First-principles data

Crystal	Space group	System	experimental value	Method	Result
AgHf2N3	R-3m	-	-	DFT-PBEsol	a-axis length 3.266 Å; lattice constant c 26.21 Å; density 10.43 g/cm3; ⟨dNN⟩ 2.120 Å; min. internuclear distance 2.065 Å
La2FeCoSi2	P-4m2, no. 115	-	-	DFT-PBEsol	a-axis length 3.988 Å; lattice constant c 7.195 Å
NaGaS2	I-42d	Li substituting for Na, 1 in 8	-	DFT-PBEsol	a-axis length 6.274 Å; lattice constant c 9.181 Å; doped-site bond distance d_avg, averaged over the 4 nearest neighbours 2.612 Å; lattice volume change on a per-atom basis -1.040 %
YScInN3	Imm2, no. 44	In-site Ge (Ge_In), 1 in every 5 substituted	-	DFT-PBE	a-axis length 3.337 Å; unit-cell edge length b 4.699 Å; lattice constant c 10.01 Å; doped-site bond distance d_avg, averaged over the 6 nearest neighbours 2.381 Å; lattice volume change on a per-atom basis -0.282 %
WMoGe2Si2	C2/m, no. 12	-	-	DFT-PBE	a-axis length 8.722 Å; unit-cell edge length b 3.281 Å; lattice constant c 6.570 Å; density 9.179 g/cm3; ⟨dNN⟩ 2.651 Å; conventional-cell β 112.2 degrees
Si2CO6	C2, no. 5	-	-	DFT-PBEsol	a-axis length 7.562 Å; unit-cell edge length b 4.834 Å; lattice constant c 5.084 Å; conventional-cell β 91.12 degrees
Li4NaF5	I4/mmm, no. 139	Li-site Zn (Zn_Li) (site 1 of 2), 1 in every 20 substituted	-	DFT-PBEsol	a-axis length 3.006 Å; lattice constant c 21.04 Å; doped-site bond distance d_avg, averaged over the 6 nearest neighbours 2.260 Å; lattice volume change on a per-atom basis 4.019 %
cubic ReO3	-	-	a = 3.734 Å (simple cubic)	DFT-r2SCAN	a-axis length 3.746 Å